Calculated properties

Calculations on HfRhIrAl (space group F-43m) with r²SCAN yield a N_5d(EF) of Hf in states/(eV·Hf atom) of 0.37, a N_4d(EF) of Rh in states/(eV·Rh atom) of 1.08, a N_5d(EF) of Ir in states/(eV·Ir atom) of 0.61 and a N_3p(EF) of Al in states/(eV·Al atom) of 0.28.
Calculations on LaPd4Se2 (space group P42/mnm) with r²SCAN yield a density of states at the Fermi energy of 0.51 per eV per atom.
With r2SCAN+rVV10, we obtain for Cu2MoSe4 (space group I-42m) a shear modulus μ of 19.7 GPa, an E of 48.6 GPa, a Poisson's coefficient ν of 0.23, a density ρ of 5.51 g cm⁻³, a bulk modulus B of 25.6 GPa and a universal elastic anisotropy index of 1.9.
Calculations on elpasolite Cs2F6LuNa with HSE06 yield a calculated band gap of 9.0 eV.
Calculations on Y4Ru3Ag (space group P4/mmm) with r²SCAN yield an ε″ (interband, 3 eV) of 9.3 and an ε″ (interband, 5 eV) of 9.0.
With r2SCAN+rVV10, we obtain for Bi4Ca12N3S (space group Im-3m) a reflectivity (450 nm) of 35 %, a reflectivity (550 nm) of 32 %, a reflectivity (633 nm) of 28 % and a reflectivity (650 nm) of 27 %.
With r²SCAN, we obtain for CaIrO6Pd (space group P-31c) a separation of the two highest valence bands in the VBM spin channel of 0.12 eV.
Calculations on Cr2K2PuS6 (space group C2/m) with HSE06 yield a calculated band gap of 2.0 eV.
With r2SCAN+U+rVV10, we obtain for Mn5O12V (space group C2/m) a paramagnetic Curie temperature θp of 146 K.
With r²SCAN, we obtain for B2Ni5Zn2 (space group Cmce) an average Bader volume of Ni of 10.5 Å³, an average Bader volume of Zn of 12.8 Å³ and an average Bader volume of B of 6.7 Å³.
Calculations on Bi2Cu2InO4Te2 (space group I4/mmm) with r2SCAN+rVV10 yield a number of electrons in occupied 5s states per Te atom of 1.8, a Te 5s-band center vs. EF (occupied states) of -11.73 eV, a number of electrons in occupied 5p states per Te atom of 4.7 and a Te 5p-band center vs. EF (occupied states) of -3.26 eV.
With r²SCAN, we obtain for Pd9CuBi2 (space group P4/mmm) a real part of the dielectric constant at a wavelength of 633 nm of -8.3 and an Im(ε) at 633 nm of 30.